Simulation summary

1. α-cristobalite SiO2(101) with 4.9 single silanols per nm², band of the antisymmetric C-H stretch of CH2 bonded to C and N (mixed with the symmetric C-H stretch of CH3 bonded to C; the higher in wavenumber of 2 such; one mode per cell) at the reacting site after the step O-H* + Hf(NEtMe)4 → O-Hf(NEtMe)3* + HNEtMe, 1.6 nm² cell: rev-vdW-DF2 (remark: the product may have lower forms) mean bond distance of the stretching bonds 1.104 angstrom
2. bare Si(001)-2×1, band of the Sn-H stretch of SnH3 bonded to Si (the higher in wavenumber of 2 such; one mode per cell) at the reacting site after the step SnH4(g) → SnH3* + H* (at the two atoms of one dimer (bare Si and bare Si)), 2.4 nm² cell: r2SCAN+rVV10 (remark: the product may have lower forms) mean bond distance of the stretching bonds 1.710 angstrom, bond-parallel Cartesian force constant k∥ between the two bonded atoms 12.7 eV/Å²